Calculated properties

WInOI4 (space group C2/m) | OFR2 (remark: doubtful: the average over energy may be far from the value at the Fermi level itself, and can even change the other way) | density of states within about 0.2 eV of the Fermi level: 0.652 states/eV per atom
InAl4As4Sb (space group R3m), under biaxial strain of -1% in the (0001) plane | MACE-MPA-0 (machine-learned potential) | volume: 25 Å³/atom